According to SevenNet-0 (machine-learned potential), Sn2CaRb2Se4 (space group C2/m) has a volume of 33.2 Å³ per atom.
At the HISS level, a Cu-on-Pd substitution (Cu_Pd) in Pd3Pt5 (space group R-3m) (substituted fraction x = 1/12) shows a density of states within about 0.4 eV of the Fermi level of 1.008 states/eV per atom.